DFT results

| crystal | case | theory | remark | quadrupole coupling C_Q of ¹¹⁵In [MHz] |
|---|---|---|---|---|
| amorphous InGaZnO4 (cooled at 270 K/ps) | In atom (bonded to 5 O; 2.57 Å from the defect) at an O vacancy holding two H (charge +2; as one H on metal and a hydroxyl; the missing O was bonded to 3 Zn; nearest metals Zn at 1.8 Å, Zn at 2.2 Å, Zn at 2.5 Å, Zn at 3.2 Å and In at 3.7 Å) | LAK on r2SCAN geometries | such values missed their lab check, which had only other elements; a learned potential made the glass | -192 |